Computed values

Co-Pd-Ni compound Co7PdNi2 [P3m1, trigonal]; EAM (force field); isotropic shear modulus μ (Hill approximation) 60.78 GPa; Hill-averaged Young's modulus 163.7 GPa; elastic stiffness c11 263.5 GPa; elastic stiffness c12 154.6 GPa; elastic stiffness c13 115.4 GPa; elastic stiffness c33 299.6 GPa
Ca-Y-Ir compound CaYIr [F-43m, cubic]; DFT (PBEsol); isotropic shear modulus μ (Hill approximation) 20.86 GPa; Hill-averaged Young's modulus 56.99 GPa; elastic stiffness c11 142.7 GPa; elastic stiffness c12 34.72 GPa; elastic stiffness c44 9.63 GPa; ν_VRH 0.366
ordered ZnSe0.25Te0.75 [P3m1, trigonal]; PET-MAD-S 1.6 (machine-learned potential); isotropic shear modulus μ (Hill approximation) 25.33 GPa; Hill-averaged Young's modulus 64.94 GPa; elastic stiffness c11 85.00 GPa; elastic stiffness c12 34.72 GPa; elastic stiffness c13 26.61 GPa; elastic stiffness c33 100.8 GPa
CaCd2TeO6 [R3, rhombohedral]; SevenNet-0 (machine-learned potential); isotropic shear modulus μ (Hill approximation) 46.10 GPa; Hill-averaged Young's modulus 121.3 GPa; elastic stiffness c11 196.0 GPa; elastic stiffness c12 102.4 GPa; elastic stiffness c13 70.32 GPa; elastic stiffness c33 137.8 GPa
Mg2Si3O8 [C2/m, monoclinic]; SevenNet-l3i5 (machine-learned potential); isotropic shear modulus μ (Hill approximation) 80.26 GPa; Hill-averaged Young's modulus 208.0 GPa; ν_VRH 0.296; isotropic aggregate V_P 8.773 km s⁻¹; v_t (polycrystal) 4.722 km s⁻¹; Debye temperature derived from elastic moduli 747.5 K
rhodium nickel indium boride (Rh2NiInB) [P4/mmm, tetragonal]; DFT (PBEsol); isotropic shear modulus μ (Hill approximation) 91.14 GPa; Hill-averaged Young's modulus 238.9 GPa; elastic stiffness c11 402.3 GPa; elastic stiffness c12 128.1 GPa; elastic stiffness c13 119.5 GPa; elastic stiffness c33 356.0 GPa
scandium indium nitride (ScIn2N3) [Immm, orthorhombic]; PET-MAD-S 1.6 (machine-learned potential); isotropic shear modulus μ (Hill approximation) 109.7 GPa; Hill-averaged Young's modulus 275.0 GPa; ν_VRH 0.253; isotropic aggregate V_P 6.778 km s⁻¹; v_t (polycrystal) 3.895 km s⁻¹; Debye temperature derived from elastic moduli 560.7 K
Ni-Cu-In compound Ni2CuIn [I-4m2, tetragonal]; PET-OMat-S (machine-learned potential); isotropic shear modulus μ (Hill approximation) 38.27 GPa; Hill-averaged Young's modulus 105.2 GPa; elastic stiffness c11 170.4 GPa; elastic stiffness c12 116.8 GPa; elastic stiffness c13 130.5 GPa; elastic stiffness c33 160.0 GPa
Cd2ZnS2Te [P3m1, trigonal]; DFT (PBEsol); isotropic shear modulus μ (Hill approximation) 17.69 GPa; Hill-averaged Young's modulus 47.86 GPa; elastic stiffness c11 77.71 GPa; elastic stiffness c12 39.77 GPa; elastic stiffness c13 38.63 GPa; elastic stiffness c33 101.1 GPa
Ta-Nb-W compound Ta2Nb2W5 [Immm, orthorhombic]; PET-OMat-S (machine-learned potential); isotropic shear modulus μ (Hill approximation) 78.08 GPa; Hill-averaged Young's modulus 211.0 GPa; ω_max(Γ) of the simulation cell 226.9 cm-1; enthalpy of mixing ΔH_mix from the I4/mmm end members Nb4W5 and Ta4W5 -0.658 meV atom⁻¹; ν_VRH 0.351; isotropic aggregate V_P 4.626 km s⁻¹
Cd3ZnS3Te [Pm]; r2SCAN meta-GGA; isotropic shear modulus μ (Hill approximation) 18.77 GPa; Hill-averaged Young's modulus 50.85 GPa; ν_VRH 0.354; isotropic aggregate V_P 4.074 km s⁻¹; v_t (polycrystal) 1.936 km s⁻¹; Debye temperature derived from elastic moduli 219.0 K
Ta-V-Cr-Ga compound Ta5VCrGa [Pmm2, orthorhombic]; MACE-MPA-0 (machine-learned potential); isotropic shear modulus μ (Hill approximation) 59.39 GPa; Hill-averaged Young's modulus 157.3 GPa; ω_max(Γ) of the simulation cell 145.2 cm-1; enthalpy of mixing ΔH_mix from the Pm-3 end members V6CrGa and Ta6CrGa 6.352 meV atom⁻¹; ν_VRH 0.325; isotropic aggregate V_P 4.094 km s⁻¹
lithium yttrium arsenide (Li3YAs2) [P-3m1, trigonal]; DFT (PBEsol); isotropic shear modulus μ (Hill approximation) 49.22 GPa; Hill-averaged Young's modulus 115.2 GPa; elastic stiffness c11 132.6 GPa; elastic stiffness c12 23.55 GPa; elastic stiffness c13 22.91 GPa; elastic stiffness c33 121.3 GPa
magnesium lead fluoride (Mg2PbF6) [P-31m, trigonal]; SevenNet-0+D3(BJ) (machine-learned potential); isotropic shear modulus μ (Hill approximation) 27.22 GPa; Hill-averaged Young's modulus 70.50 GPa; elastic stiffness c11 100.4 GPa; elastic stiffness c12 41.66 GPa; elastic stiffness c13 42.13 GPa; elastic stiffness c33 70.70 GPa
lanthanum silver gold silicide (La2AgAuSi2) [C2/m, monoclinic]; PET-OMAD-S (machine-learned potential); isotropic shear modulus μ (Hill approximation) 37.61 GPa; Hill-averaged Young's modulus 98.22 GPa; ω_max(Γ) of the simulation cell 285.7 cm-1; ν_VRH 0.306; isotropic aggregate V_P 4.127 km s⁻¹; v_t (polycrystal) 2.184 km s⁻¹
ZnSiO3 [Pnc2, orthorhombic]; SevenNet-l3i5+D3(BJ) (machine-learned potential); isotropic shear modulus μ (Hill approximation) 88.46 GPa; Hill-averaged Young's modulus 229.8 GPa; ν_VRH 0.299; isotropic aggregate V_P 7.600 km s⁻¹; v_t (polycrystal) 4.070 km s⁻¹; Debye temperature derived from elastic moduli 655.5 K
TiBi4 [P4/mcc]; PET-OMat-S (machine-learned potential) (remark: doubtful: it relaxed to a cell whose proportions differ from the given one's by over 8%); isotropic shear modulus μ (Hill approximation) 12.05 GPa; Hill-averaged Young's modulus 32.04 GPa; elastic stiffness c11 42.71 GPa; elastic stiffness c12 11.25 GPa; elastic stiffness c13 30.53 GPa; elastic stiffness c33 91.96 GPa
Pb4SSe2Te [P4/mmm]; SevenNet-0 (machine-learned potential); isotropic shear modulus μ (Hill approximation) 18.08 GPa; Hill-averaged Young's modulus 47.30 GPa; elastic stiffness c11 62.50 GPa; elastic stiffness c12 43.90 GPa; elastic stiffness c13 13.75 GPa; elastic stiffness c33 102.2 GPa
Sc-Rh-Pd-Ag compound Sc4RhPd2Ag [R-3m, rhombohedral]; SevenNet-0 (machine-learned potential); isotropic shear modulus μ (Hill approximation) 9.71 GPa; Hill-averaged Young's modulus 28.24 GPa; elastic stiffness c11 127.2 GPa; elastic stiffness c12 100.9 GPa; elastic stiffness c13 87.95 GPa; elastic stiffness c33 114.7 GPa
zirconium tantalum carbide (Zr3TaC2) [P-3m1, trigonal]; MACE-MPA-0 (machine-learned potential); isotropic shear modulus μ (Hill approximation) 43.89 GPa; Hill-averaged Young's modulus 117.6 GPa; elastic stiffness c11 270.7 GPa; elastic stiffness c12 78.96 GPa; elastic stiffness c13 63.73 GPa; elastic stiffness c33 176.1 GPa
Cu-Al compound CuAl5 [Pmmm, orthorhombic]; MACE-MPA-0 (machine-learned potential); isotropic shear modulus μ (Hill approximation) 21.68 GPa; Hill-averaged Young's modulus 59.94 GPa; ν_VRH 0.382; isotropic aggregate V_P 5.673 km s⁻¹; v_t (polycrystal) 2.478 km s⁻¹; Debye temperature derived from elastic moduli 333.7 K
scandium nickel aluminum silicide (Sc2NiAl4Si2) [I4/mmm, tetragonal]; SevenNet-0 (machine-learned potential); isotropic shear modulus μ (Hill approximation) 29.36 GPa; Hill-averaged Young's modulus 80.68 GPa; elastic stiffness c11 147.7 GPa; elastic stiffness c12 81.14 GPa; elastic stiffness c13 91.59 GPa; elastic stiffness c33 137.9 GPa
Zn2Sn2PBiSb2 [C2, monoclinic]; PET-OMAD-S (machine-learned potential); isotropic shear modulus μ (Hill approximation) 21.41 GPa; Hill-averaged Young's modulus 55.88 GPa; ω_max(Γ) of the simulation cell 325.3 cm-1; enthalpy of mixing ΔH_mix from the C2 end members Zn2Sn2PSb3 and Zn2Sn2PBi3 -0.287 meV atom⁻¹; ν_VRH 0.305; isotropic aggregate V_P 3.542 km s⁻¹
tin bismuth selenide (SnBiSe3) [P21/m, monoclinic]; PET-OMat-S (machine-learned potential); isotropic shear modulus μ (Hill approximation) 10.76 GPa; Hill-averaged Young's modulus 28.24 GPa; ν_VRH 0.312; isotropic aggregate V_P 2.515 km s⁻¹; v_t (polycrystal) 1.315 km s⁻¹; Debye temperature derived from elastic moduli 140.8 K